Computed values

SnHfSr2O6 [P4/mmm]; MACE-MPA-0+D3(BJ) (machine-learned potential); volume 13.8 Å^3/atom